Q: What does r²SCAN+rVV10 give for a 1T-PtSe₂-monolayer-supported Zn2 cluster (most stable isomer lying flat on the surface)?
A: The shortest Zn-Zn distance within the cluster is 2.54 Å, the shortest distance to a surface Se atom is 2.72 Å, the net Bader charge on the cluster is 0.53 e, the net Hirshfeld spin moment on the cluster is 0.0 μB and the adhesion energy against the free cluster frozen in this shape (positive if bound) is 0.96 eV.

Q: What does r²SCAN+rVV10 give for a 4-atom Zn cluster on bare MgO(100) (lowest flat-lying form)?
A: The shortest Zn-Zn distance within the cluster is 2.58 Å, the shortest distance to a surface O atom is 2.18 Å, the net Bader charge on the cluster is -0.15 e, the net Hirshfeld spin moment on the cluster is 0.0 μB and the adhesion energy against the free cluster frozen in this shape (positive if bound) is 1.43 eV.

Q: What does DFT-PBEsol give for a 3-atom Zn cluster on Rh(111) (lowest heaped or upright form)?
A: The shortest Zn-Zn distance within the cluster is 2.48 Å, the shortest distance to a surface Rh atom is 2.46 Å, the net Bader charge on the cluster is 0.62 e, the net Hirshfeld spin moment on the cluster is 0.0 μB and the adhesion energy against the free cluster frozen in this shape (positive if bound) is 4.47 eV.

Q: What does r²SCAN+rVV10 give for a 3-atom Zn cluster on Ru(0001), with a full layer of H in fcc hollows (lowest heaped or upright form)?
A: The shortest Zn-Zn distance within the cluster is 2.37 Å, the shortest distance to a surface H atom is 1.93 Å, the net Bader charge on the cluster is 0.84 e, the net Hirshfeld spin moment on the cluster is 0.0 μB and the adhesion energy against the free cluster frozen in this shape (positive if bound) is 3.19 eV.

Task: estimate the r²SCAN+rVV10 result for Zn_4/F-TiN(111) (full F layer on the next N sites) (most stable isomer lying flat on the surface) (remark: an idealized termination).
Answer: shortest Zn-Zn distance within the cluster 2.62 Å, shortest distance to a surface F atom 3.21 Å, net Bader charge on the cluster 0.13 e, net Hirshfeld spin moment on the cluster 0.0 μB and adhesion energy against the free cluster frozen in this shape (positive if bound) 0.55 eV

Task: estimate the r²SCAN+rVV10 result for Zn_6 cluster on the clean TiC(100) surface (most stable 3D or vertical isomer).
Answer: shortest Zn-Zn distance within the cluster 2.36 Å, shortest distance to a surface C atom 1.99 Å, net Bader charge on the cluster 0.87 e, net Hirshfeld spin moment on the cluster 0.0 μB and adhesion energy against the free cluster frozen in this shape (positive if bound) 6.60 eV

Task: estimate the r²SCAN+rVV10 result for a 6-atom Zn cluster on Mo(110), with half a layer of O in threefold hollows (2×1) (lowest heaped or upright form).
Answer: shortest Zn-Zn distance within the cluster 2.39 Å, shortest distance to a surface O atom 2.02 Å, net Bader charge on the cluster 0.99 e, net Hirshfeld spin moment on the cluster 0.0 μB and adhesion energy against the free cluster frozen in this shape (positive if bound) 7.19 eV

Q: What does r²SCAN+rVV10 give for Zn_5/ZnO(101̄0) (wurtzite, bare surface) (most stable isomer lying flat on the surface)?
A: The shortest Zn-Zn distance within the cluster is 2.37 Å, the shortest distance to a surface O atom is 1.93 Å, the net Bader charge on the cluster is 1.28 e, the net Hirshfeld spin moment on the cluster is 0.0 μB and the adhesion energy against the free cluster frozen in this shape (positive if bound) is 5.51 eV.